Simulation summary

Measurements on MnB (Pnma) find a saturation moment per atom of 0.96 μB (extrapolated to 0 K).
Q: What does optPBE-vdW give for FeB-type MnB (space group Pnma, orthorhombic)?
A: The net magnetic moment μ is 0.9 μB/atom.

Task: estimate the r2SCAN meta-GGA result for Sr8Ir4Fe3Co (space group R3m, rhombohedral) (using the Sr8Ir4CoPt3 cell parameters).
Answer: net magnetic moment μ 0.7 μB/atom